First-principles data

At the HSE06 on r2SCAN geometries level, a Zn atom (neighbours O at 1.90, 1.90 and 1.92 Å; H at 1.71 Å; nearest metal Ga at 3.12 Å; 1.71 Å from the defect) at interstitial H (charge 0; as H on metal; nearest metals Zn at 1.7 Å, Zn at 2.0 Å, Ga at 2.7 Å, Zn at 2.9 Å and In at 3.2 Å) in InGaZnO4 in the amorphous state (remark: a learned potential made the glass; the isotropic part lacks core polarization; this form is never the stable one in HSE06) shows an isotropic ⁶⁷Zn hyperfine coupling of -43.5 MHz, a principal ⁶⁷Zn hyperfine value (smallest in size) of -22.3 MHz, a principal ⁶⁷Zn hyperfine value (middle in size) of -48.8 MHz and a principal ⁶⁷Zn hyperfine value (largest in size) of -59.3 MHz.